Simulation summary

According to transition-state theory on r²SCAN+rVV10, the reaction Si-CH3 + HCl → Si-Cl + CH4 of one molecule with one Si-CH3 bond in a-SiC:H with 42 at.% H (modeled as Si₄₀C₄₄H₆₀) (at one 1.89 Å bond picked for a low product, with the attacked Si bonded to 4 C, and the leaving C to 3 H and 1 Si at angles of 104°, 109° and 122° to the bond) (remark: not checked against measurements; the glass is a bond-switching model; the highest of 2 saddles; no tunnelling or back reaction) has a log₁₀(k0/s⁻¹) at 900 °C, with the zero-point term absorbed into the prefactor k0 of 12.3.
At the PBE0-D3(BJ)//ωB97X-D3(BJ) level, gaseous GeHMe2Cl (name: chlorodimethylgermane) (remark: not checked against measurements; the ion is at best metastable) shows a vertical photodetachment energy of the anion of 2.06 eV.
According to r²SCAN+rVV10, a full inhibitor layer of 1,3-dimethylimidazol-2-ylidene (bound by IMe + H* → C5H9N2*) on a-SiO₂ slab with 4.1 surface OH per nm² (1.45 nm² cell, 0.7 molecules per nm²) (remark: one more molecule would fit; one patch of a glass that a learned potential made; the slab has a lower form) has a highest occupied level of the slab relative to vacuum of -6.53 eV and a conduction band minimum of the slab relative to vacuum of -1.88 eV.
At the transition-state theory on optB88-vdW//r²SCAN+rVV10 level, the reaction HfCl4 → HfCl3* + Cl* at a full inhibitor layer of bis(dimethylamino)dimethylsilane (bound by SiMe2(NMe2)2 → SiC4H12N* + C2H6N*; 1.3 per nm²) on clean (110) surface of tungsten (1.48 nm² cell, gas at 10 Pa) (remark: not checked against measurements; from a constrained structure, not a true saddle; the inhibitors move aside, over an unknown barrier; the product can fall back, so it assumes a further step that takes 1 s; the top may be a constrained point on the way into the layer; with estimated vibrations) shows a log10 of the net rate per site in s⁻¹ at 150 °C, ignoring competing reactions of -5.1, a log10 of the net rate per site in s⁻¹ at 250 °C, ignoring competing reactions of -6.8 and a log10 of the net rate per site in s⁻¹ at 350 °C, ignoring competing reactions of -8.0.
According to rev-vdW-DF2, CH₂CHCH₂ adsorbed on θ-CuAl₂(001) with Al termination has a shortest interfacial C–Al bond, adsorbate C to surface Al of 2.00 Å, a longest carbon-hydrogen bond length in the adsorbate of 1.11 Å and a maximum C-C bond length within the adsorbate of 1.54 Å.
According to ωB97X-D3(BJ), gaseous Cu(acac)(PH3) (name: (acetylacetonato)(phosphine)copper) has a ZPE correction of 3.825 eV.
According to r²SCAN+rVV10, a free-standing ZrO₂ slab (parent phase: tetragonal P42/nmc, orientation: (001), cation layers: 6) (indexed on a 3.6 × 3.6 × 5.2 Å cell, at +1.5% biaxial strain, bare) (remark: not checked against measurements; it may have no barrier to the lower form; only metastable; the k-mesh can miss a band edge) has an EA (bulk band edge, mean of both faces) of 3.58 eV.
At the unimolecular rate theory on PBE0-D3(BJ) level, gaseous cyclo[C(CH2)CHCHCHCH] (10 Pa in 100 Pa of N2) (remark: the same calculation in ωB97M-V missed its lab check on main-group rates; faster routes may be missing) shows a log₁₀ k_uni,tot (s⁻¹), upper bound for one-step decomposition at T = 100 °C of -46.5, a log₁₀ k_uni,tot (s⁻¹), upper bound for one-step decomposition at T = 200 °C of -33.0, a log₁₀ k_uni,tot (s⁻¹), upper bound for one-step decomposition at T = 300 °C of -24.2 and a log₁₀ k_uni,tot (s⁻¹), upper bound for one-step decomposition at T = 400 °C of -18.0.
At the detailed balance with unit sticking on optB88-vdW//rev-vdW-DF2 level, SiH₂F₂* on Mo(111) (remark: the same calculation in rev-vdW-DF2 missed its lab check on binding energies; some starts fell apart, so it may be short-lived) shows a desorption rate constant at 200 °C, log10(k/s⁻¹) of 1.5, a desorption rate constant at 300 °C, log10(k/s⁻¹) of 4.0 and a desorption rate constant at 400 °C, log10(k/s⁻¹) of 5.8.
According to LC-ωPBE-D3(BJ)/SMD//B3LYP-D4 with no outer waters and a literature proton hydration energy, the aqueous half-reaction [NiCl3(H2O)3] + e⁻ ⇌ [NiCl3(H2O)3]⁻ (remark: the same calculation in ωB97M-V/SMD missed its lab check; the method's mean absolute error on like measurements is 0.44 V; spin-contaminated) has a standard reduction potential on the SHE scale of 2.04 V.
At the DD-PBE0 on HSE06 geometries level, a rhenium interstitial defect in diamond cubic Si (charge 0, spin 1/2, about D2 symmetry, nucleus: Si with 4 Si at 2.35 to 2.39 Å and 1 Re at 2.72 Å, 2.72 Å from the atom with the most spin, mean of 2 alike, the higher in isotropic coupling's size of 2 such) (remark: sensitive to the k-mesh) shows a Voronoi spin population of the atom of 0.012 electrons.
According to rev-vdW-DF2, the reaction Ru(cymene)(chd)* → Ru(cyclo[CH2CHCHCHCHCH])(cymene)* + H* on Ru(0001) precovered with 5.7 NH per nm² (1.59 nm² cell, chd: 1,3-cyclohexadiene, cymene: p-cymene) (remark: this method missed its lab check on clean surfaces' barriers) has a forward activation barrier from the adsorbed reactant of 0.86 eV.